Computed values

Formula & Space group & System & Theory & Remark & Result \\
\hline
Ag2AlInTe4 & I-4, #82 & -1.6% biaxial strain parallel to (001) & r²SCAN & - & E(ε) − E(0) 2.329 meV per atom; average in-plane stress (σ_xx + σ_yy)/2 (tensile > 0) -0.724 GPa \\
ordered Sn0.25Ge0.75 & P63mc, #186 & (0001) biaxial strain, ε_∥ = +1%, ε_⊥ = 0 & MACE-MPA-0 (machine-learned potential) & - & E(ε) − E(0) 2.190 meV per atom; average in-plane stress (σ_xx + σ_yy)/2 (tensile > 0) 1.292 GPa \\
Si4Ge3C & P-43m & -3% biaxial strain in the (001) plane & PBE & doubtful: it includes the strain energy of another functional's geometry & E(ε) − E(0) 38.89 meV per atom \\
Sr2RuNbO6 & P4/mmm, #123 & -1% [001] uniaxial strain & SevenNet-0 (machine-learned potential) & - & E(ε) − E(0) 0.789 meV per atom; tension-positive uniaxial stress -1.906 GPa \\
NbSbO5 & Cc, #9 & -2.4% biaxial strain parallel to (001) & PBE & - & E(ε) − E(0) 11.61 meV per atom; average in-plane stress (σ_xx + σ_yy)/2 (tensile > 0) -6.218 GPa \\
w-AlN & - & -2% biaxial strain parallel to (0001) & PBEsol & - & E(ε) − E(0) 12.61 meV per atom; average in-plane stress (σ_xx + σ_yy)/2 (tensile > 0) -9.841 GPa \\
Cd5Ga3 & Pmmm, #47 & +1% biaxial strain parallel to (010) & PET-MAD-S 1.6 (machine-learned potential) & - & E(ε) − E(0) 0.767 meV per atom; average in-plane stress (σ_xx + σ_yy)/2 (tensile > 0) 0.590 GPa \\
Sn2GeSiO8 & Cmmm, #65 & -1.2% [001] uniaxial strain & rigid-ion Morse (force field) & - & E(ε) − E(0) 1.662 meV per atom; tension-positive uniaxial stress -4.304 GPa \\
ordered Si0.25Ge0.75 & P-6m2, #187 & +1% [1-100] uniaxial strain & GFN1-xTB (tight binding) & - & E(ε) − E(0) 0.716 meV per atom; tension-positive uniaxial stress 0.951 GPa \\
GeSi2O6 & C222 & +2.4% biaxial strain in the (001) plane, other dimensions held & CHGNet 0.3.0 (machine-learned potential) & - & E(ε) − E(0) 11.28 meV per atom; average in-plane stress (σ_xx + σ_yy)/2 (tensile > 0) 4.920 GPa \\
CdZnSSe & Pmm2, #25 & +2.4% [010] uniaxial strain & CHGNet 0.3.0 (machine-learned potential) & - & E(ε) − E(0) 1.627 meV per atom; tension-positive uniaxial stress 0.756 GPa \\
SmSbTe & P4/nmm, #129 & +2% biaxial strain parallel to (110) & MACE-MPA-0 (machine-learned potential) & - & E(ε) − E(0) 9.517 meV per atom; average in-plane stress (σ_xx + σ_yy)/2 (tensile > 0) 2.477 GPa \\
Mg2Cd2SeTe3 & Cm, #8 & +1.6% [001] uniaxial strain & PET-OMAD-S+D3(BJ) (machine-learned potential) & - & E(ε) − E(0) 0.791 meV per atom; tension-positive uniaxial stress 0.523 GPa \\
ordered CdS0.5Se0.5 & P4/mmm, #123 & +1.6% strain along [001], no Poisson relaxation & PBEsol+SOC & - & E(ε) − E(0) 2.124 meV per atom; tension-positive uniaxial stress 1.953 GPa \\
K6ZnS4 & P63mc, #186 & +1.5% [11-20] uniaxial strain & PBE & - & E(ε) − E(0) 0.672 meV per atom; tension-positive uniaxial stress 0.475 GPa \\
Ni6GaSn & P-6m2, #187 & +2.4% biaxial strain parallel to (0001) & LDA & - & E(ε) − E(0) 13.26 meV per atom; average in-plane stress (σ_xx + σ_yy)/2 (tensile > 0) 7.609 GPa \\
Ga2Al2GeO8 & Cm, #8 & -2% [001] uniaxial strain & SevenNet-l3i5 (machine-learned potential) & - & E(ε) − E(0) 3.065 meV per atom; tension-positive uniaxial stress -4.575 GPa \\
ZrMoN2 & P-6m2, #187 & -2% biaxial strain parallel to (10-10) & SevenNet-0 (machine-learned potential) & - & E(ε) − E(0) 9.790 meV per atom; average in-plane stress (σ_xx + σ_yy)/2 (tensile > 0) -7.036 GPa \\
ZrSiC2 & P3m1, #156 & +2% [1-100] uniaxial strain & PBE & - & E(ε) − E(0) 3.642 meV per atom; tension-positive uniaxial stress 4.386 GPa \\
Au3Ag3Sn2 & Pm, #6 & sheared by +4.5% between the [001] and [010] axes & PBEsol & - & E(ε) − E(0) 0.251 meV per atom; shear component of the stress tensor 0.087 GPa \\
Hg4MgSeTe4 & I-4, #82 & +0.75% [110] uniaxial strain & MACE-MPA-0 (machine-learned potential) & - & E(ε) − E(0) 0.187 meV per atom; tension-positive uniaxial stress 0.227 GPa \\
WMo3S8 & P-6m2 & -1% biaxial strain in the (0001) plane & PET-OMat-S+D3(BJ) (machine-learned potential) & - & E(ε) − E(0) 3.034 meV per atom; average in-plane stress (σ_xx + σ_yy)/2 (tensile > 0) -2.813 GPa \\
CuAlNBr & I212121, #24 & +1.6% biaxial strain parallel to (001) & PET-MAD-S 1.6 (machine-learned potential) & - & E(ε) − E(0) 5.134 meV per atom; average in-plane stress (σ_xx + σ_yy)/2 (tensile > 0) 3.074 GPa \\
ordered Zr0.5Ti0.5O2 & I-4m2, #119 & (001) biaxial strain, ε_∥ = +2%, ε_⊥ = 0 & rigid-ion Morse (force field) & - & E(ε) − E(0) 15.76 meV per atom; average in-plane stress (σ_xx + σ_yy)/2 (tensile > 0) 9.219 GPa \\
wurtzite GaN & P63mc, #186 & +1% strain along [11-20], no Poisson relaxation & PET-OMat-S+D3(BJ) (machine-learned potential) & - & E(ε) − E(0) 1.230 meV per atom; tension-positive uniaxial stress 3.376 GPa \\
Sr2HfTiO6 & P4/m, #83 & -1.5% strain along [001], no Poisson relaxation & PBEsol & - & E(ε) − E(0) 3.538 meV per atom; tension-positive uniaxial stress -5.815 GPa \\
SrSn2As2 & R-3m, #166 & +0.8% biaxial strain parallel to (0001) & PBEsol & - & E(ε) − E(0) 1.086 meV per atom; average in-plane stress (σ_xx + σ_yy)/2 (tensile > 0) 0.817 GPa \\
ordered Si0.5Ge0.5 & Pmma, #51 & (010) biaxial strain, ε_∥ = +3%, ε_⊥ = 0 & Tersoff (force field) & - & E(ε) − E(0) 23.81 meV per atom; average in-plane stress (σ_xx + σ_yy)/2 (tensile > 0) 5.599 GPa \\
Ba2ZrTiO6 & Fm-3m, #225 & +0.8% biaxial strain parallel to (110) & PBE & - & E(ε) − E(0) 1.817 meV per atom; average in-plane stress (σ_xx + σ_yy)/2 (tensile > 0) 2.507 GPa \\
Ga2Al2PSb3 & Pm & +2.25% biaxial strain in the (001) plane, other dimensions held & PBEsol & - & E(ε) − E(0) 10.92 meV per atom; average in-plane stress (σ_xx + σ_yy)/2 (tensile > 0) 2.837 GPa \\
C3Si & P3m1 & +3.6% shear strain between [0001] and [1-100] & PET-MAD-S 1.6 (machine-learned potential) & - & E(ε) − E(0) 7.590 meV per atom; shear component of the stress tensor 8.249 GPa \\
rock salt MgO & - & -1.5% [110] uniaxial strain & rigid-ion Morse (force field) & - & E(ε) − E(0) 1.769 meV per atom; tension-positive uniaxial stress -4.006 GPa \\